1. monoclinic Ru3Ni3Ge2Si2 in Cm, no. 8, +0.5% equibiaxial strain in (010): r²SCAN longest Ru–X distance (X = first-shell neighbor) 3.257 Å, relative change in the (010) interplanar spacing -0.492 %
2. cubic Rh2AuGe in Fm-3m, no. 225: HSE formation energy per atom -0.24 eV per atom
3. rhombohedral GaAl3P3As in R3m, no. 160: r²SCAN V/N 21.1 Å^3/atom
4. orthorhombic In4GaP3As2 in Imm2, no. 44: r2SCAN50 calculated minimum direct band gap 3.074 eV, median optical excitation energy 6.888 eV
5. KBiHf2O6 in R3: r²SCAN directionally averaged hole effective mass (harmonic mean) 3.204 mₑ, median optical excitation energy 7.491 eV
6. Cd4SSe2Te in Amm2, at 4 GPa: HSE V/N 27.6 Å^3/atom
7. trigonal Sn3Br4I2 in P-3m1, no. 164, -2% equibiaxial strain in (0001): DFT-LDA me* 0.47 mₑ
8. C2H6Hg in P21/c, at 2 GPa: r2SCAN+D3(BJ) V/N 9.2 Å^3/atom